We ran RPBE+D3 on In2SeS (Pmn21) and found that its direction-averaged hole mass m$_{h}$ (harmonic mean) is 0.431 mₑ.
When Ge$_{4}$SSe$_{3}$ (Pm) is calculated with GLLB-SC, the direction-averaged hole mass m$_{h}$ (harmonic mean) is 0.607 mₑ.
We ran PW91 on Hf$_{3}$O$_{8}$Zr (I$\bar{4}$2m) (remark: doubtful) and found that its direction-averaged hole mass m$_{h}$ (harmonic mean) is 1.203 mₑ.
We ran DFT-r2SCAN on H$_{2}$O$_{5}$SZn (P$\bar{1}$) ((100) in-plane biaxial strain of -3.6%, no out-of-plane cell relaxation) and found that its direction-averaged hole mass m$_{h}$ (harmonic mean) is 1.746 mₑ, its energy relative to the unstrained structure is 17.49 meV per atom and its ⟨σ$_{∥}$⟩ (tension positive) is -7.976 GPa.
We ran PBE+D3(BJ) on AlCLi (P6$_{3}$/mmc) (remark: doubtful) and found that its direction-averaged hole mass m$_{h}$ (harmonic mean) is 0.603 mₑ.
When Al$_{5}$In$_{2}$N$_{7}$ (I$\bar{4}$m2) is calculated with DFT-PBEsol (remark: doubtful), the direction-averaged hole mass m$_{h}$ (harmonic mean) is 0.609 mₑ.
When GeHfN$_{8}$Si$_{4}$ (R3m) is calculated with DFT (LDA), the direction-averaged hole mass m$_{h}$ (harmonic mean) is 0.702 mₑ.
We ran DFT-PBE on GeMg$_{2}$O$_{4}$Zn (R3m) and found that its direction-averaged hole mass m$_{h}$ (harmonic mean) is 2.417 mₑ.
We ran DFT-PBE on Be$_{4}$CdSSe$_{4}$ (Imm2) and found that its direction-averaged hole mass m$_{h}$ (harmonic mean) is 0.409 mₑ.
When a sheet of AsPS$_{8}$Sb$_{2}$ is calculated with r²SCAN+D4, the direction-averaged hole mass m$_{h}$ (harmonic mean) is 0.246 mₑ.
We ran GFN1-xTB (tight binding) on B$_{4}$GaP$_{5}$ (Cm) and found that its direction-averaged hole mass m$_{h}$ (harmonic mean) is 0.247 mₑ.
When Li2PbWO6 (P4/m) is calculated with DFT-r2SCAN (remark: doubtful), the direction-averaged hole mass m$_{h}$ (harmonic mean) is 1.775 mₑ.
We ran DFT (LDA) on hexagonal GaN and found that its direction-averaged hole mass m$_{h}$ (harmonic mean) is 0.390 mₑ. In the lab, it shows a hole mass of 0.6 m_e (300 K).
When pyrochlore Ge$_{2}$In$_{2}$O$_{7}$ ((001) in-plane biaxial strain of +2%, no out-of-plane cell relaxation) is calculated with DFT-r2SCAN (remark: doubtful), the direction-averaged hole mass m$_{h}$ (harmonic mean) is 1.805 mₑ and the energy relative to the unstrained structure is 12.78 meV per atom.
When In$_{3}$N$_{4}$Sc (Cm) is calculated with DFT-PBE (remark: doubtful), the direction-averaged hole mass m$_{h}$ (harmonic mean) is 0.343 mₑ.
We ran GLLB-SC on 3C-CSi (+1.2% strain applied along the [001] axis) and found that its direction-averaged hole mass m$_{h}$ (harmonic mean) is 0.467 mₑ. In experiments on unstrained CSi (3C, F-43m), the hole mass is 0.45 m_e.
We ran DFT-PBE on HfZrTiSiO8 (I-4m2) (+2% biaxial strain in the (110) plane) and found that its direction-averaged hole mass m$_{h}$ (harmonic mean) is 4.042 mₑ, its energy relative to the unstrained structure is 7.871 meV per atom and its ⟨σ$_{∥}$⟩ (tension positive) is 5.453 GPa.
We ran DFT (LDA) on InN$_{4}$ScY$_{2}$ (Cm) and found that its direction-averaged hole mass m$_{h}$ (harmonic mean) is 0.538 mₑ.
We ran DFT-PBEsol on Ce2TiO6 (P-3m1) (on the lattice of Ce2ZrO6) and found that its direction-averaged hole mass m$_{h}$ (harmonic mean) is 1.129 mₑ.
We ran DFT-PBEsol on γ-O$_{7}$Si$_{2}$Y$_{2}$ (ε$_{biax}$ = -1.5% in the (001) plane) and found that its direction-averaged hole mass m$_{h}$ (harmonic mean) is 2.094 mₑ, its energy relative to the unstrained structure is 4.276 meV per atom and its ⟨σ$_{∥}$⟩ (tension positive) is -3.533 GPa.
We ran SCAN on InGaAl2O6 (R3) (-2.4% biaxial strain in the (0001) plane) (remark: doubtful) and found that its direction-averaged hole mass m$_{h}$ (harmonic mean) is 2.941 mₑ.
We ran DFT-r2SCAN on Mg$_{2}$O$_{3}$Zn (P$\bar{6}$m2) and found that its direction-averaged hole mass m$_{h}$ (harmonic mean) is 1.868 mₑ.
We ran DFT-PBE on monoclinic O$_{3}$W (P2$_{1}$/c) (ε$_{biax}$ = -0.8% in the (001) plane) (remark: doubtful) and found that its direction-averaged hole mass m$_{h}$ (harmonic mean) is 1.788 mₑ.
When Ge$_{3}$HfO$_{8}$ (P$\bar{4}$2m) (at the lattice parameters of HfSn$_{3}$O$_{8}$) is calculated with DFT-r2SCAN, the direction-averaged hole mass m$_{h}$ (harmonic mean) is 0.401 mₑ.
We ran DFT-r2SCAN on BiF$_{4}$Na (R$\bar{3}$m) (remark: doubtful) and found that its direction-averaged hole mass m$_{h}$ (harmonic mean) is 3.666 mₑ.
We ran PBEsol+U on BaSrTi2O6 (R3m) (+2% biaxial strain in the (0001) plane) and found that its direction-averaged hole mass m$_{h}$ (harmonic mean) is 1.244 mₑ.
When h-BN (ε$_{biax}$ = -1.2% in the (0001) plane) is calculated with LDA (VWN) (remark: doubtful), the direction-averaged hole mass m$_{h}$ (harmonic mean) is 0.887 mₑ.
We ran DFT-r2SCAN on ZrGeO4 (P-421m) and found that its direction-averaged hole mass m$_{h}$ (harmonic mean) is 1.974 mₑ.
We ran PW91 on F$_{4}$MoN$_{2}$Si (Amm2) (remark: doubtful) and found that its direction-averaged hole mass m$_{h}$ (harmonic mean) is 1.626 mₑ.
We ran DFT-PBE on AgF$_{4}$Sc (R$\bar{3}$m) (remark: doubtful) and found that its direction-averaged hole mass m$_{h}$ (harmonic mean) is 5.160 mₑ.
When Ge$_{2}$SbScTe$_{5}$ (P3m1) (ε$_{biax}$ = +1% in the (0001) plane) is calculated with DFT-PBE, the direction-averaged hole mass m$_{h}$ (harmonic mean) is 0.125 mₑ.
We ran DFT-PBE on Ag$_{2}$Br$_{4}$Pd (P4/mmm) (remark: doubtful) and found that its direction-averaged hole mass m$_{h}$ (harmonic mean) is 1.055 mₑ.